Computed values

Formula & Symmetry & Method & Remark & Magnetic moment per atom [μB per atom] \\
\hline
MoSeTe & Pnnm & DFT-r2SCAN & - & 0.00 \\
Cu$_{2}$SSe$_{3}$SnZn & P1 & DFT-r2SCAN & - & 0.00 \\
ClF$_{5}$Sn$_{2}$ & P1 & r2SCAN+rVV10 & - & 0.00 \\
CsNb4Si4Sb4 & Cmmm & r2SCAN+rVV10 & - & 0.00 \\
TiCo3Al2 & P-3m1 & DFT-r2SCAN & - & 0.17 \\
AgO$_{7}$PbRu$_{2}$ & Imma & DFT-PBEsol & - & 0.00 \\
INiSiSm$_{2}$ & P$\bar{6}$m2 & DFT-r2SCAN & 4f moments left out; the magnetic order is undecided & 0.17 \\
AlIn$_{4}$N$_{5}$ & I$\bar{4}$ & DFT-r2SCAN & - & 0.00 \\
Y8ON7 & Fm-3m & DFT-r2SCAN & - & 0.00 \\
TlHf2S4 & Pnma & DFT-r2SCAN & - & 0.00 \\
HfTaC2 & P4/mmm & DFT-r2SCAN & - & 0.00 \\
YBiMg6O9 & P21/m & r2SCAN+U & - & 0.00 \\
Gd$_{2}$IrTe & Pnma & r2SCAN+rVV10 & - & 0.00 \\
Al$_{4}$F$_{24}$InLiNa$_{2}$Rb$_{8}$ & P4/mmm & DFT-r2SCAN & - & 0.00 \\
N$_{8}$Sc$_{2}$Zr$_{5}$ & R$\bar{3}$m & DFT-r2SCAN & - & 0.00 \\
CsHf2As3 & P-3m1 & r2SCAN+rVV10 & - & 0.00 \\
O$_{23}$P$_{6}$Sb$_{2}$Te & R$\bar{3}$ & r2SCAN+rVV10 & - & 0.00 \\
MoReSi$_{4}$ & P4/mmm & DFT-r2SCAN & - & 0.00 \\
CuO$_{16}$S$_{2}$Sb$_{6}$ & P$\bar{1}$ & r2SCAN+U+rVV10 & the magnetic order is undecided & 0.04 \\
O$_{5}$TiTm$_{2}$ & C2/c & DFT-HSE06 & 4f moments left out & 0.00 \\
Hf$_{15}$O$_{32}$W & P1 & DFT-r2SCAN & the magnetic order is undecided & 0.04 \\
Ir$_{2}$Se$_{3}$Te$_{3}$ & Pmn2$_{1}$ & r2SCAN+rVV10 & - & 0.00 \\
HgNbS$_{2}$ & P6$_{3}$/mmc & r2SCAN+rVV10 & - & 0.00 \\
LaO$_{8}$TlW$_{2}$ & P2 & DFT-r2SCAN & - & 0.00 \\